First-principles data

| formula | system | functional | remark | O 1s binding energy shift without final-state effects, relative to the O average in the defect-free film [eV] | O 1s BE shift (initial state only, same atom, defective minus pristine) [eV] |
|---|---|---|---|---|---|
| indium zinc oxide (amorphous, 2 In per 1 Zn) | O atom (of a hydroxyl; neighbours Zn at 2.06 Å (which has 4 O), In at 2.23 Å (6 O), In at 2.31 Å (6 O); H at 0.980 Å; 0.98 Å from the defect) at interstitial H (charge +1; as a hydroxyl; nearest metals In at 2.6 Å, Zn at 2.6 Å, In at 2.7 Å, In at 3.1 Å and In at 3.2 Å) | r²SCAN | not checked against measurements; a learned potential made the glass; includes a lasting rearrangement of the glass; without the cell's charged background, about 0.2 eV higher per unit of positive charge; with the core hole its sign may differ | 0.66 | 0.69 |